PBEsol gives a neutral Na-site vacancy (5-fold site) in Na₂In₂SiS₆ in Cc (44-atom supercell) a net spin moment of the cell of 1 μB and a largest spin moment on one atom of 0.243 μB.
N12 gives a Li-for-Zn substitution (4-fold site) in zinc vanadium oxide (Zn₂VO₄) in Imma (substitution level 1/8) a net spin moment of the cell of 3 μB and a largest spin moment on one atom of 0.805 μB.